Computed values

When a 2D form of SnCdSSe (under an in-plane biaxial strain of +0.8%) is calculated with PET-OMat-S (machine-learned potential) (remark: without LO-TO splitting), the highest optical phonon frequency at Γ is 265 cm^-1.